silver mercury gallium selenide (AgHg₂GaSe₄) (space group I-42m), (001) face
functional: DFT-r2SCAN
remark: on (001), C next to Hg, H to Se
barrier to splitting adsorbed CH4 in r2SCAN: 2.57 eV
barrier to splitting gaseous CH4 in r2SCAN: 2.496 eV
energy of CH4's fragments side by side in r2SCAN: 1.10 eV
transition-state energy for splitting CH4 in r2SCAN: 2.50 eV

scandium platinum germanide (Sc₂PtGe) (space group P2₁/m), (100) face
functional: DFT-r2SCAN
remark: on (100), C next to Sc, H to Pt and Sc
barrier to splitting adsorbed CH4 in r2SCAN: 0.77 eV
barrier to splitting gaseous CH4 in r2SCAN: 0.58 eV
energy of CH4's fragments side by side in r2SCAN: -0.32 eV
transition-state energy for splitting CH4 in r2SCAN: 0.58 eV

HfMn2Ga5 (space group I4/mmm), (114) surface
functional: DFT-r2SCAN
remark: on (114), next to Mn
barrier to splitting adsorbed CH4 in r2SCAN: 1.32 eV
barrier to splitting gaseous CH4 in r2SCAN: 1.23 eV
transition-state energy for splitting CH4 in r2SCAN: 1.23 eV

Mg3ZnN (space group Pm-3m), (100) surface
functional: DFT-r2SCAN
remark: on the Mg2N side of (100), C nearest to Mg, H to Mg and N
barrier to splitting adsorbed CH4 in r2SCAN: 1.24 eV
barrier to splitting gaseous CH4 in r2SCAN: 1.188 eV
transition-state energy for splitting CH4 in r2SCAN: 1.19 eV

InGaTe3 (space group Cc), (010) surface
functional: DFT-r2SCAN
remark: on (010), C next to In, H to Te
barrier to splitting adsorbed CH4 in r2SCAN: 1.86 eV
barrier to splitting gaseous CH4 in r2SCAN: 1.726 eV
energy of CH4's fragments side by side in r2SCAN: 0.75 eV
transition-state energy for splitting CH4 in r2SCAN: 1.73 eV

calcium molybdenum sulfide (CaMo₆S₈) (space group R-3), (11-20) face
functional: DFT-r2SCAN
remark: on (11−20), C next to Mo, H to Mo and S
barrier to splitting adsorbed CH4 in r2SCAN: 1.52 eV
barrier to splitting gaseous CH4 in r2SCAN: 1.266 eV
transition-state energy for splitting CH4 in r2SCAN: 1.27 eV

Sc-Co-Ni compound Sc₄CoNi₂ (space group R-3m), (0001) face
functional: DFT-r2SCAN
remark: on (0001), C next to Sc, H to Ni and Sc
barrier to splitting adsorbed CH4 in r2SCAN: 0.85 eV
barrier to splitting gaseous CH4 in r2SCAN: 0.66 eV
energy of CH4's fragments side by side in r2SCAN: -0.35 eV
transition-state energy for splitting CH4 in r2SCAN: 0.66 eV

monoclinic copper germanium sulfide, (010) face
functional: DFT-r2SCAN
remark: on (010), C next to Ge, H to S
barrier to splitting adsorbed CH4 in r2SCAN: 1.75 eV
barrier to splitting gaseous CH4 in r2SCAN: 1.671 eV
transition-state energy for splitting CH4 in r2SCAN: 1.67 eV

scandium oxide (Sc₁₆O₁₅) (space group R-3m), (10-14) face
functional: DFT-r2SCAN
remark: on the ScO side of (10−14), next to Sc
barrier to splitting adsorbed CH4 in r2SCAN: 0.78 eV
barrier to splitting gaseous CH4 in r2SCAN: 0.618 eV
energy of CH4's fragments side by side in r2SCAN: -1.03 eV
transition-state energy for splitting CH4 in r2SCAN: 0.62 eV

YPd (space group Cmcm), (010) surface
functional: DFT-r2SCAN
remark: on (010), C next to Y, H to Pd and Y
barrier to splitting adsorbed CH4 in r2SCAN: 0.85 eV
barrier to splitting gaseous CH4 in r2SCAN: 0.713 eV
energy of CH4's fragments side by side in r2SCAN: -0.32 eV

Ca3Ga3Al2 (space group Cmcm), (010) surface
functional: DFT-r2SCAN
remark: on (010), C next to Ca, H to Ca and Ga
barrier to splitting adsorbed CH4 in r2SCAN: 1.36 eV
barrier to splitting gaseous CH4 in r2SCAN: 1.195 eV
energy of CH4's fragments side by side in r2SCAN: 0.57 eV
transition-state energy for splitting CH4 in r2SCAN: 1.19 eV

magnesium germanium arsenide (space group I-42d), (110) face
functional: DFT-r2SCAN
remark: on (110), C next to Mg, H to As
barrier to splitting adsorbed CH4 in r2SCAN: 1.75 eV
barrier to splitting gaseous CH4 in r2SCAN: 1.62 eV
energy of CH4's fragments side by side in r2SCAN: 1.25 eV
transition-state energy for splitting CH4 in r2SCAN: 1.62 eV

niobium palladium silicide (NbPdSi) (space group Pnma), (210) face
functional: DFT-r2SCAN
remark: on (210), next to Nb
barrier to splitting adsorbed CH4 in r2SCAN: 0.98 eV
barrier to splitting gaseous CH4 in r2SCAN: 0.726 eV
transition-state energy for splitting CH4 in r2SCAN: 0.73 eV

Ca-Au-In compound Ca₃Au₂In₃ (space group P-62m), (11-21) face
functional: DFT-r2SCAN
remark: on the In side of (11−21), C next to Ca, H to Ca and In
barrier to splitting adsorbed CH4 in r2SCAN: 1.47 eV
barrier to splitting gaseous CH4 in r2SCAN: 1.295 eV
energy of CH4's fragments side by side in r2SCAN: 0.96 eV
transition-state energy for splitting CH4 in r2SCAN: 1.29 eV

La-Mg-Rh compound LaMgRh (space group Pnma), (101) face
functional: DFT-r2SCAN
remark: on (101), C next to La, H to La and Rh
barrier to splitting adsorbed CH4 in r2SCAN: 0.88 eV
barrier to splitting gaseous CH4 in r2SCAN: 0.664 eV
energy of CH4's fragments side by side in r2SCAN: -0.34 eV
transition-state energy for splitting CH4 in r2SCAN: 0.66 eV

AgAl₃As₂Te₂ (space group P-4m2), (001) face
functional: DFT-r2SCAN
remark: on (001), next to Ag
barrier to splitting adsorbed CH4 in r2SCAN: 1.98 eV
barrier to splitting gaseous CH4 in r2SCAN: 1.902 eV
energy of CH4's fragments side by side in r2SCAN: 1.89 eV
transition-state energy for splitting CH4 in r2SCAN: 1.90 eV